{"formula": "periodic bulk crystal of BaF2", "sg": "Fm-3m", "case": "etch reaction BaF2(s) + 2 PMe3(g) → BaF2(PMe3)2(g)", "xc": "RPBE//r2SCAN+rVV10", "remark": "only r2SCAN+rVV10 has a lab check's verdict", "overall reaction energy per atom removed [eV]": 2.25}
{"formula": "bulk ZrO2", "sg": "P21/c", "case": "etch reaction ZrO2(s) + 4 CH3SH(g) → Zr(SCH3)4(g) + 2 H2O(g)", "xc": "rev-vdW-DF2//r2SCAN+rVV10", "remark": "only r2SCAN+rVV10 has a lab check's verdict", "overall reaction energy per atom removed [eV]": 3.18}
{"formula": "amorphous SiO2 with a free OH coverage of 1.4 per nm²", "case": "reaction Si* + 4 CH3SH(g) → Si vacancy holding 4 H + Si(SCH3)4(g) at a top Si atom (originally bonded to 4 O), A = 1.45 nm² per surface cell", "xc": "RPBE//r2SCAN+rVV10", "remark": "r2SCAN+rVV10 missed its lab check on which materials etch; a state may be metastable; another Si also takes a fifth neighbour, which the equation doesn't show; one patch of a glass that a learned potential made; the site is in a strained three-membered ring; the surface is metastable, as it has a lower form", "overall reaction energy per atom removed [eV]": 0.01}
{"formula": "fluorinated (110) face of rutile-phase SnO2 carrying 9.3 fluorine atoms per square nanometer", "case": "reaction Sn* + 4 F* + 2 NH3(g) → Sn vacancy + SnF4(NH3)2(g) at a top Sn atom (originally bonded to 5 O and 1 F), A = 1.29 nm² per surface cell", "xc": "RPBE//r2SCAN+rVV10", "remark": "not checked against measurements; sensitive to the slab's thickness", "overall reaction energy per atom removed [eV]": 1.02}
{"formula": "bulk MgF2", "sg": "P42/mnm", "case": "etch reaction MgF2(s) + 2 C2H6(g) → Mg(C2H5)2(g) + 2 HF(g)", "xc": "r2SCAN+rVV10", "overall reaction energy per atom removed [eV]": 9.00}
{"formula": "periodic bulk crystal of HfF4", "sg": "C2/c", "case": "etch reaction HfF4(s) + 4 CF3COOH(g) → Hf(CF3COO)4(g) + 4 HF(g)", "xc": "RPBE//r2SCAN+rVV10", "remark": "only r2SCAN+rVV10 has a lab check's verdict", "overall reaction energy per atom removed [eV]": 2.22}
{"formula": "CrF3(01-12), fivefold site", "case": "reaction Cr* + 3 F* + 3 HCl(g) → Cr vacancy + CrCl3(g) + 3 HF(g) at a top Cr atom (originally bonded to 5 F), A = 1.27 nm² per surface cell", "xc": "r2SCAN+rVV10", "remark": "this method missed its lab check on which materials etch; includes a rearrangement of the surface", "overall reaction energy per atom removed [eV]": 5.92}
{"formula": "LaCl3(10-10)", "case": "reaction La* + 3 Cl* + 3 iPrOH(g) → La vacancy + La(OiPr)3(g) + 3 HCl(g) at a top La atom (originally bonded to 8 Cl), A = 1.96 nm² per surface cell", "xc": "RPBE//r2SCAN+rVV10", "remark": "r2SCAN+rVV10 missed its lab check on which materials etch", "overall reaction energy per atom removed [eV]": 4.03}
{"formula": "SnF4(001)", "case": "reaction Sn* + 4 F* + PEt3(g) → Sn vacancy + SnF4(PEt3)(g) at a top Sn atom (originally bonded to 6 F), A = 1.65 nm² per surface cell", "xc": "rev-vdW-DF2//r2SCAN+rVV10", "remark": "not checked against measurements", "overall reaction energy per atom removed [eV]": 1.74}
{"formula": "LiF(100)", "case": "reaction Li* + F* + 2 THF(g) → Li vacancy + LiF(THF)2(g) at a top Li atom (originally bonded to 5 F), A = 1.18 nm² per surface cell", "xc": "rev-vdW-DF2//r2SCAN+rVV10", "remark": "not checked against measurements", "overall reaction energy per atom removed [eV]": 2.26}
{"formula": "ZrF4 (amorphous)", "case": "reaction Zr* + 4 F* + 2 PMe3(g) → Zr vacancy + ZrF4(PMe3)2(g) at a top Zr atom (originally bonded to 6 F), A = 1.39 nm² per surface cell", "xc": "HSE06-D3(BJ)//r2SCAN+rVV10", "remark": "not checked against measurements; one site of one small amorphous model", "overall reaction energy per atom removed [eV]": 1.10}
{"formula": "α-AlF3(01-12) at the hexacoordinated surface site", "case": "reaction Al* + 3 F* + 2 THF(g) → Al vacancy + AlF3(THF)2(g) at a top Al atom (originally bonded to 6 F), A = 1.92 nm² per surface cell", "xc": "ωB97M-V//r2SCAN+rVV10", "remark": "not checked against measurements", "overall reaction energy per atom removed [eV]": 2.98}
{"formula": "SrF2(111)", "case": "reaction Sr* + 2 F* + HI(g) → Sr vacancy + SrFI(g) + HF(g) at a top Sr atom (originally bonded to 7 F), 1.29 nm² cell", "xc": "ωB97M-V//r2SCAN+rVV10", "remark": "r2SCAN+rVV10 missed its lab check on which materials etch", "overall reaction energy per atom removed [eV]": 6.36}
{"formula": "bulk Cu2O", "sg": "Pn-3m", "case": "etch reaction 1/2 Cu2O(s) + HCl(g) + NH3(g) → CuCl(NH3)(g) + 0.5 H2O(g)", "xc": "rev-vdW-DF2//r2SCAN+rVV10", "remark": "only r2SCAN+rVV10 has a lab check's verdict", "overall reaction energy per atom removed [eV]": -0.34}
{"formula": "ZnF2(110) with one added ZnF2 unit", "case": "reaction Zn* + 2 F* + 2 HCOOH(g) → Zn(HCOO)2(g) + 2 HF(g) at the added Zn atom (originally bonded to 5 F), 1.65 nm² cell", "xc": "HSE06-D3(BJ)//r2SCAN+rVV10", "remark": "r2SCAN+rVV10 missed its lab check on which materials etch", "overall reaction energy per atom removed [eV]": 1.65}
{"formula": "HfOF2 (amorphous)", "case": "reaction Hf* + 4 F* + CO(g) → Hf vacancy + HfF4(CO)(g) at a top Hf atom (originally bonded to 6 F), A = 1.39 nm² per surface cell", "xc": "r2SCAN+rVV10", "remark": "not checked against measurements; one site of one small amorphous model", "overall reaction energy per atom removed [eV]": 2.59}